We ran r²SCAN+rVV10 on BaCaIr₂Si₂ in P4mm, #99 and found that its net spin moment μ_S from a spin-orbit calculation is 0.24 μB per formula unit.